Computed values

Crystal	Symmetry	Case	Functional	Remark	Surface energy per unit area [J m⁻²]
Fe3Pt2Ni	P4/mmm	(110) surface, 3.7 Å film	HSE06	doubtful: it includes the strain energy of another functional's geometry	2.0
In5Sn6 intermetallic	No. 12	(110) surface plane, d_slab = 10.8 Å	SOGGA	doubtful: it includes the strain energy of another functional's geometry	0.5
ScSbO4	No. 14	(001) surface plane, d_slab = 5.3 Å	MACE-MPA-0 (machine-learned potential)	-	1.2
calcium nickel arsenide Ca6NiAs2	No. 189	(10-10) surface plane, d_slab = 6.8 Å	LDA	doubtful: it includes the strain energy of another functional's geometry	0.6
yttrium osmium silicide YOs2Si2	No. 139	(100) surface plane, d_slab = 8.2 Å	HSE06	doubtful: it includes the strain energy of another functional's geometry	2.7
YPtAg2 intermetallic	No. 139	(100) surface plane, d_slab = 6.0 Å	WC	doubtful: it includes the strain energy of another functional's geometry	1.8
VGa3 intermetallic	No. 139	(100) surface plane, d_slab = 5.5 Å	LDA	doubtful: it includes the strain energy of another functional's geometry	1.9
strontium aluminum silicide Sr3Al2Si2	No. 71	(010) surface plane, d_slab = 9.5 Å	HSE06	doubtful: it includes the strain energy of another functional's geometry	0.9
AgGa4Al3 intermetallic	No. 12	(010) surface plane, d_slab = 5.8 Å	HSE06	doubtful: it includes the strain energy of another functional's geometry	0.6
Sc5As4S	No. 87	(110) surface plane, d_slab = 12.0 Å	HISS	doubtful: it includes the strain energy of another functional's geometry	1.2
KNaMoO2F4	P4/nmm	(100) surface, 12.0 Å film	r2SCAN	doubtful: the cells may differ in a second way, such as a distortion that only some of them made, so their differences needn't come from the stated change	0.1
K3H2F	Immm	(100) surface, 3.9 Å film	PBEsol	-	0.2
Rh4Zn3Sb	I4/mmm	(100) surface, 6.5 Å film	PBEsol	-	1.7
BaAg2GeS4	No. 23	(100) surface plane, d_slab = 10.0 Å	optB86b-vdW	doubtful: it includes the strain energy of another functional's geometry	0.5
LaPdIn2 intermetallic	No. 63	(001) surface plane, d_slab = 7.5 Å	r2SCAN+D3(BJ)+SOC	doubtful: it includes the strain energy of another functional's geometry	1.3
thallium hafnium selenide Tl2HfSe3	No. 11	(010) surface plane, d_slab = 4.0 Å	HSE06	-	0.2
Pt3Ni5 intermetallic	No. 123	(110) surface plane, d_slab = 3.8 Å	r2SCAN	-	2.3
LiScSi2O6 pyroxene	No. 15	(001) surface plane, d_slab = 10.1 Å	MACE-MPA-0 (machine-learned potential)	-	1.2
calcium cobalt arsenide CaCo2As2	No. 129	(100) surface plane, d_slab = 8.1 Å	r2SCAN	doubtful: it includes the strain energy of another functional's geometry	1.0
Cu2Al	I41/amd	(001) surface, 22.2 Å film	r2SCAN+D3(BJ)-ATM	-	1.8
AlB2PAs2	No. 44	(100) surface plane, d_slab = 8.8 Å	SCAN	doubtful: it includes the strain energy of another functional's geometry	1.1
Hf3ZrC2N2	No. 160	(11-20) surface plane, d_slab = 4.8 Å	PBEsol	-	3.6
Ba2CN2I2	No. 12	(010) surface plane, d_slab = 11.9 Å	HSE06	doubtful: the cells may differ in a second way, such as a distortion that only some of them made, so their differences needn't come from the stated change	0.2
Ir2Cu3 intermetallic	No. 166	(10-11) surface plane, d_slab = 9.2 Å	HISS	doubtful: it includes the strain energy of another functional's geometry	2.3